Calculated properties

HSE06 run on NiFe2(PO4)2 (P21) finished: calculated smallest valence-to-conduction band separation at the same k-point = 3.37 eV
GW (G0W0@r2SCAN) run on In2TeS4 (I4/m) finished: calculated smallest valence-to-conduction band separation at the same k-point = 2.95 eV, Z(VBM) = 0.76, Z(CBM) = 0.79, calculated electronic band gap E_g with SOC included = 2.66 eV, calculated E_g^dir (with SOC) = 2.96 eV
r2SCAN run on La4FeOS6 (P63mc) finished: calculated smallest valence-to-conduction band separation at the same k-point = 0.83 eV
HSE06 run on YSe2Cl2 (C2/m) finished: calculated smallest valence-to-conduction band separation at the same k-point = 1.76 eV, calculated electronic band gap E_g with SOC included = 1.63 eV
HSE06 run on InGaAlSb3 (Imm2) finished: calculated smallest valence-to-conduction band separation at the same k-point = 0.95 eV, calculated electronic band gap E_g with SOC included = 0.71 eV, calculated E_g^dir (with SOC) = 0.71 eV
r2SCAN+rVV10 run on C14H14O4 (P-1) finished: calculated smallest valence-to-conduction band separation at the same k-point = 2.80 eV
HSE06 run on Ba3AlN3 (P63/m) finished: calculated smallest valence-to-conduction band separation at the same k-point = 1.21 eV, calculated electronic band gap E_g with SOC included = 1.11 eV
HSE06 run on CsK3Cd2H8 (P-3m1) finished: calculated smallest valence-to-conduction band separation at the same k-point = 3.68 eV, calculated electronic band gap E_g with SOC included = 3.65 eV